At the DFT (r2SCAN) level, BaGe2F6 [C2/c, #15] shows a distance between the nearest germanium and fluorine atoms of 1.83 Å and a distance between the nearest barium and fluorine atoms of 2.73 Å.
According to r2SCAN+rVV10, FrCl5 [C2/m, #12] has a Cl–Cl nearest-neighbor distance of 2.06 Å and a distance between the nearest francium and chlorine atoms of 3.58 Å.
According to DFT (r2SCAN), Ca3Ce2PuN6 [C2/m] has a distance between the nearest plutonium and nitrogen atoms of 2.34 Å, a distance between the nearest cerium and nitrogen atoms of 2.41 Å and a distance between the nearest calcium and nitrogen atoms of 2.57 Å.
At the DFT (r2SCAN) level, SrCo2GeAs [I4mm, #107] shows a distance between the nearest cobalt and arsenic atoms of 2.33 Å, a distance between the nearest cobalt and germanium atoms of 2.33 Å and a distance between the nearest strontium and arsenic atoms of 3.25 Å.
According to DFT (r2SCAN), Ca4Rh [I41/amd, #141] has a distance between the nearest calcium and rhodium atoms of 2.78 Å.
At the r2SCAN+rVV10 level, Fr2PSe5 [P-1, #2] shows a distance between the nearest phosphorus and selenium atoms of 2.16 Å, a Se–Se nearest-neighbor distance of 2.31 Å and a distance between the nearest francium and selenium atoms of 3.68 Å.
According to DFT (r2SCAN), La3Y2TaN6 [C2/m] has a distance between the nearest tantalum and nitrogen atoms of 2.19 Å, a distance between the nearest yttrium and nitrogen atoms of 2.43 Å and a distance between the nearest lanthanum and nitrogen atoms of 2.54 Å.
According to DFT (r2SCAN), TiCoRhPt [Pmmm, #47] has a distance between the nearest cobalt and rhodium atoms of 2.67 Å and a distance between the nearest titanium and platinum atoms of 2.67 Å.